With PET-OMat-S (machine-learned potential), we obtain for Ru4FeIr4 in I4/mmm (remark: without LO-TO splitting) a highest optical phonon frequency at Γ of 227 1/cm.